arsenic oxytrifluoride (AsOF3) (#1) was studied in r²SCAN+rVV10 and r²SCAN, where its strongest Raman line equals 618 cm-1, its strongest Raman line percent of area equals 24, its strongest Raman line efficiency equals 64 ×10⁻⁹ per cm per sr, its total Raman efficiency equals 270 ×10⁻⁹ per cm per sr and its mean electronic permittivity equals 2.31.
Mg2GeSiN4 (Pmn21) was studied in DFT-r2SCAN, where its strongest Raman line equals 650 cm-1, its strongest Raman line percent of area equals 20, its strongest Raman line efficiency equals 61 ×10⁻⁹ per cm per sr, its total Raman efficiency equals 310 ×10⁻⁹ per cm per sr and its mean electronic permittivity equals 4.40.
Cu2MgSiTeSe3 (Cm) was studied in DFT-r2SCAN, where its strongest Raman line equals 197 cm-1, its strongest Raman line percent of area equals 43, its strongest Raman line efficiency equals 5800 ×10⁻⁹ per cm per sr, its total Raman efficiency equals 14000 ×10⁻⁹ per cm per sr and its mean electronic permittivity equals 7.74.
Within r²SCAN+rVV10 and r²SCAN, AuLaSrSe2S (#63) is found to have a strongest Raman line of 170 cm-1, a strongest Raman line percent of area of 35, a strongest Raman line efficiency of 1200 ×10⁻⁹ per cm per sr, a total Raman efficiency of 3600 ×10⁻⁹ per cm per sr and a mean electronic permittivity of 7.17.
CaBi2HfO6 (R3) was studied in DFT-r2SCAN, where its strongest Raman line equals 72 cm-1, its strongest Raman line percent of area equals 31, its strongest Raman line efficiency equals 1000 ×10⁻⁹ per cm per sr, its total Raman efficiency equals 3200 ×10⁻⁹ per cm per sr and its mean electronic permittivity equals 5.02.
κ-aluminum fluoride was studied in DFT-r2SCAN, where its strongest Raman line equals 396 cm-1, its strongest Raman line percent of area equals 66, its strongest Raman line efficiency equals 2.0 ×10⁻⁹ per cm per sr, its total Raman efficiency equals 3.0 ×10⁻⁹ per cm per sr and its mean electronic permittivity equals 1.83.
cubic cesium perchlorate was studied in DFT-r2SCAN, where its strongest Raman line equals 941 cm-1, its strongest Raman line percent of area equals 59, its strongest Raman line efficiency equals 77 ×10⁻⁹ per cm per sr, its total Raman efficiency equals 130 ×10⁻⁹ per cm per sr and its mean electronic permittivity equals 2.11.
Within DFT-r2SCAN, Ta2Zn3O8 (#15) is found to have a strongest Raman line of 823 cm-1, a strongest Raman line percent of area of 26, a strongest Raman line efficiency of 150 ×10⁻⁹ per cm per sr, a total Raman efficiency of 590 ×10⁻⁹ per cm per sr and a mean electronic permittivity of 4.15.
Within r²SCAN+rVV10 and r²SCAN, Sn3Se2S2 (#12) is found to have a strongest Raman line of 285 cm-1, a strongest Raman line percent of area of 27, a strongest Raman line efficiency of 9300 ×10⁻⁹ per cm per sr, a total Raman efficiency of 34000 ×10⁻⁹ per cm per sr and a mean electronic permittivity of 8.33.
Within DFT-r2SCAN, SrBi2O6 (P-31m) is found to have a strongest Raman line of 577 cm-1, a strongest Raman line percent of area of 82, a strongest Raman line efficiency of 910 ×10⁻⁹ per cm per sr, a total Raman efficiency of 1100 ×10⁻⁹ per cm per sr and a mean electronic permittivity of 4.05.
AlPt2Ti2Sb (#122) was studied in DFT-r2SCAN, where its strongest Raman line equals 253 cm-1, its strongest Raman line percent of area equals 33, its strongest Raman line efficiency equals 5700 ×10⁻⁹ per cm per sr, its total Raman efficiency equals 17000 ×10⁻⁹ per cm per sr and its mean electronic permittivity equals 18.26.
Within r²SCAN+rVV10 and r²SCAN, ordered Mg0.5Zn0.5Se (#122) is found to have a strongest Raman line of 99 cm-1, a strongest Raman line percent of area of 43, a strongest Raman line efficiency of 34 ×10⁻⁹ per cm per sr, a total Raman efficiency of 79 ×10⁻⁹ per cm per sr and a mean electronic permittivity of 5.17.